Task: estimate the r2SCAN+U result for B6MnO18Sr6Y in No. 2.
Answer: bulk modulus 87 GPa

Task: estimate the perturbation theory (r2SCAN) result for ordered ZnSe0.2S0.8 in No. 82 (temperature: 900, bands: hse06, carriers: electrons, doping: 19).
Answer: electronic permittivity, as AMSET was given it 5.6

Task: estimate the DFT (r2SCAN) result for AgPSr in No. 194.
Answer: bulk modulus 62 GPa

Task: estimate the HSE06, with r2SCAN's spin-orbit correction result for YInSe3 in R3m.
Answer: calculated band gap in the photodiode 1.35 eV

Q: What does r2SCAN+rVV10 give for Dy3In3Rh2 in No. 189?
A: The energy of formation is -0.79 eV/atom.

Task: estimate the hybrid DFT (HSE06) result for FeS2O6 (iron(II) dithionate) in No. 2 (remark: with a line 85% as strong at 1111 cm⁻¹).
Answer: strongest Raman line above 50 cm⁻¹ in HSE06 303 cm⁻¹

Q: What does DFT (r2SCAN) give for B3Ca4N6Na in No. 229?
A: The volume is 13.4 Å³/atom.

Task: estimate the HSE06+D3 result for chalcopyrite BeSnAs2 in I-42d.
Answer: calculated least direct gap 1.42 eV, density 5.45 g/cm³ and energy above competing phases -72 meV/atom

Q: What does r2SCAN+rVV10, from the optical spectrum give for Hf2NbTc3 in No. 123?
A: The plasma energy of the free electrons is 6.46 eV.

Q: What does r2SCAN+rVV10 give for AlAsIn2Se3 in No. 8?
A: The energy of formation is -0.67 eV/atom.

Task: estimate the r2SCAN+rVV10 result for AgAl2CuS4 in No. 82.
Answer: net moment 0.00 μB/atom

Q: What does r2SCAN+rVV10 give for ZrOS in P213?
A: The density is 4.98 g/cm³, the energy above competing phases is -46 meV/atom and the cohesive energy is 6.81 eV/atom.
Experiment gives it a density of 4.87 g/cm³ (cubic).

Q: What does G0W0@r2SCAN give for CaLiP in No. 62?
A: The calculated least direct gap by G0W0 with spin-orbit coupling is 2.58 eV and the calculated excess of the least direct gap over the band gap by G0W0 with spin-orbit coupling is 0.00 eV.

Task: estimate the DFT (r2SCAN) result for C3Ta2V in No. 164.
Answer: largest atomic moment 0.69 μB, magnetisation 0.00 T, size of the spin polarisation at Fermi level 0.00 % and lead of parallel spins over the best other order -26 meV per magnetic atom

Task: estimate the r2SCAN with the coupling to phonons result for Ag5Al6 in No. 12.
Answer: Sommerfeld coefficient γ in r2SCAN, with any correction for spin-orbit coupling 10.53 mJ/(mol K²)

Q: What does DFT (r2SCAN) give for Ca3Ge2O7 in Cmc21?
A: The lattice thermal conductivity in its best direction at 300 K by the Boltzmann equation in r2SCAN is 5.18 W/(m K).

Q: What does HSEsol give for ordered Mg0.5Cd0.5Se in No. 33?
A: The calculated band gap is 2.54 eV.

Q: What does DFT (r2SCAN) give for BiSb2S3 in P-3m1 (wavelength: 1550, thickness: 10) (remark: only rough, in a semimetal)?
A: The ratio of the second-greatest to the greatest of the three principal plasma energies is 1.

Task: estimate the DFT (r2SCAN) result for Cu2HgSSnTe3 in No. 8.
Answer: calculated band gap 0.00 eV

Task: estimate the DFT (r2SCAN) result for Cu2RbTaTe4 in No. 40.
Answer: volume 32.1 Å³/atom

Q: What does r2SCAN+rVV10 give for Sr3MgIn in Cmcm?
A: The bulk modulus is 21 GPa.

Q: What does DFT (r2SCAN) give for PdSrY in No. 14?
A: The width of the hyperbolic range of photon energy is 0.00 eV, the chroma C* is 10, the lightness L* is 79, the redness a* is 2, the yellowness b* is 10 and the least plasma energy over polarisations is 1.85 eV.

Task: estimate the DFT (r2SCAN) result for AcCsNb2O7 in No. 123.
Answer: density 6.20 g/cm³, energy above competing phases -7 meV/atom and cohesive energy 6.48 eV/atom

Q: What does DFT (r2SCAN) give for CaFeO3 (calcium ferrate(IV)) in No. 62?
A: The volume is 10.5 Å³/atom.

Q: What does DFT (r2SCAN) give for BiInSr in No. 129?
A: The volume is 34.7 Å³/atom.

Task: estimate the a learned potential, harmonic, on a structure that the potential relaxed and DFT didn't result for GeY2 in No. 63.
Answer: lowest optical phonon at Γ (negative if imaginary) by a learned potential 73 cm⁻¹, highest phonon at Γ without the LO shift by a learned potential 227 cm⁻¹, lowest phonon among the waves that double the cell (negative if imaginary) by a learned potential 25 cm⁻¹, most imaginary phonon (negative, or 0 if there is none) by a learned potential 0 cm⁻¹, top of the phonon spectrum by a learned potential 232 cm⁻¹ and mean phonon frequency by a learned potential 133 cm⁻¹

Q: What does DFT (PBEsol) give for ZnAl5O8 in F-43m (wavelength: 633, thickness: 10)?
A: The contrast of the reflectance between polarisations at 633 nm is 0 points and the redness a* less yellowness b* is 20.8.

Q: What does DFT (r2SCAN) give for AlPtSc4 in No. 216?
A: The net moment is 0.17 μB/atom.

Q: What does r2SCAN, with independent particles give for Al8Cu4Lu in No. 139?
A: The film's extinction coefficient k at 248 nm is 2.75 and the film's refractive index n at 248 nm is 1.15.

Q: What does perturbation theory (r2SCAN) give for S3Sr2Zn in No. 62?
A: The electronic permittivity, as AMSET was given it is 4.9.

Task: estimate the the Bethe-Salpeter equation (on r2SCAN's bands, from HSE06's gap) result for AlCuGeS4 in No. 82 (gap: HSE06).
Answer: photon energy of the first bright exciton (counted from HSE06's gap) 2.92 eV

Task: estimate the DFT (r2SCAN) result for α-zinc orthovanadate.
Answer: density 4.91 g/cm³, energy above competing phases -1 meV/atom and cohesive energy 4.93 eV/atom
When Zn3V2O8 (Cmce) is measured, the density is 5000 kg/m³.